Simulation summary

We ran r²SCAN on a (110)-oriented surface of Ir₂BaSi₂ in P2₁/c and found that its adsorption energy of whole N2 in r2SCAN is -0.73 eV.
We ran the study of a defect in DD-RSH-CAM (with r2SCAN+rVV10's lattice and size correction) on a Cl interstitial (Clᵢ) in layered monoclinic germanium diselenide and found that its defect's donor level by DD-RSH-CAM, below the conduction-band bottom is 1.62 eV, its defect's acceptor level by DD-RSH-CAM, above the valence-band top is 1.62 eV and its defect's deepest level by DD-RSH-CAM, from the nearer band edge is 1.62 eV.
When a (114)-oriented surface of Pd₄La₃Ge₄ in Immm is calculated with r²SCAN, the work function is 3.60 eV.
We ran r²SCAN on a (10-11)-oriented surface of NiCo₄Ho in P-6m2 and found that its surface energy is 2.13 J/m2.
When UCsSbO₆ in Imma is calculated with r²SCAN, the shear modulus is 62 GPa and the Young's modulus is 153 GPa.
When AlGa₇Ag₈O₁₆ in C2/m is calculated with r2SCANh, the volume is 11.8 Å³/atom.
We ran G0W0 from r2SCAN (with r2SCAN's spin-orbit coupling added) on pyrite-type magnesium ditelluride and found that its calculated least direct gap by G0W0 with spin-orbit coupling is 2.10 eV and its calculated excess of the least direct gap over the band gap by G0W0 with spin-orbit coupling is 0.00 eV.
We ran r2SCAN (on a learned potential's structures, which DFT didn't relax again where its forces were small, with any size correction from that potential's own relaxations) on Ga₄₁Mo₈ in R-3 (ion: H, by: interstitial, directions: 1) and found that its migration barrier for interstitial H along the easiest path is 0.37 eV.
We ran r²SCAN on AlOs₂Er₂ in Immm and found that its density is 12.36 g/cm³, its energy above competing phases is 10 meV/atom and its states at Fermi level is 0.71 per eV per atom.
We ran GGA-PBEsol on Al₄Hf₃C₆ in R-3m and found that its shear modulus is 142 GPa and its Young's modulus is 345 GPa.
When a (10-11)-oriented surface of Pt₃BaLi₂ in P6/mmm is calculated with r²SCAN, the work function is 2.95 eV.
When Ru₃YB₂ in P6/mmm is calculated with r²SCAN, the formation energy is -0.51 eV/atom.
When Li6Mn15O32 in C2/m is calculated with r2SCAN+U, the formation energy is -1.97 eV/atom.
We ran DD-RSH-CAM with spin-orbit coupling on NbAgCs₂S₄ in Fddd and found that its calculated excess of the least direct gap over the band gap by DD-RSH-CAM is 0.11 eV.
We ran r²SCAN on the (001) surface of Zr5Ti7O24 in Pc and found that its surface energy is 1.57 J/m2.
When wadeite-type TiK₂Si₃O₉ is calculated with r²SCAN, the magnetic moment is 0.00 μB/atom.
We ran HSEsol on Al₄In₄Cu₈AsTe₁₅ in P1 and found that its magnetic moment is 0.00 μB/atom.
When CaGa₂O₇B₂ in R32 is calculated with HSE, the volume is 13.8 Å³/atom.
We ran r²SCAN on a (11-20)-oriented surface of IrSr₄O₆ in R-3c and found that its adsorption energy of H by r2SCAN is -0.82 eV, its adsorption energy of CH3 by r2SCAN is 0.49 eV and its adsorption energy of H less that of CH3 by r2SCAN is -1.32 eV.
We ran r2SCAN with the RPA's correction on Pt₅ErSi in P4/mmm and found that its mean energy of a set of vacancies with the RPA's correction is 1.71 eV.
We ran r²SCAN on AuMgCa in Pnma and found that its bulk modulus is 54 GPa.
When a (11-20)-oriented surface of Mo₆NaSe₈ in R-3 is calculated with r²SCAN, the surface energy is 0.40 J/m2.
We ran r²SCAN on the (211) surface of Zr2TcSi2 in P4/mbm and found that its surface energy is 2.04 J/m2.
When Tb32AgPo31 in Pm-3m is calculated with r2SCAN+rVV10, the density is 9.67 g/cm³, the energy above competing phases is 54 meV/atom and the states at Fermi level is 0.57 per eV per atom.
We ran r²SCAN on a (11-1)-oriented surface of W₈Ti₈Tl₇LiO₄₀F₈ in Cm (remark: perhaps lowered by a distortion) and found that its surface energy is 0.56 J/m2.
When BaIn in Cmcm is calculated with r²SCAN, the bulk modulus is 24 GPa.
We ran r2SCAN+rVV10 on a neutral Bi vacancy in RbBiS2 in R-3m and found that its change of the net moment by a vacancy is 1 μB.
We ran r²SCAN on Ni12SiAs3 in P4/mmm and found that its formation energy is -0.19 eV/atom.
When Bi8Ge5SiO24 in I-4 is calculated with r2SCANh, the calculated least direct gap is 5.00 eV, the calculated band gap with spin-orbit coupling is 4.49 eV, the density is 7.03 g/cm³ and the energy above competing phases is 1 meV/atom.
When Li on the Mg site (Li_Mg) in zinc-blende magnesium telluride is calculated with r2SCAN+rVV10, against HSE06's band edges, the defect's deepest level, from the nearer band edge is 0.81 eV and the defect's acceptor level, above the valence-band top is 0.81 eV.
When Ir2SbO6 in C2/m is calculated with r2SCAN+rVV10, the largest atomic moment is 0.26 μB and the magnetisation is 0.00 T.
When a Li interstitial (Liᵢ) in Al₄GeO₈ in C2/m is calculated with r2SCAN, against HSE06's band edges, the defect's donor level, below the conduction-band bottom is 1.03 eV and the defect's deepest level, from the nearer band edge is 1.03 eV.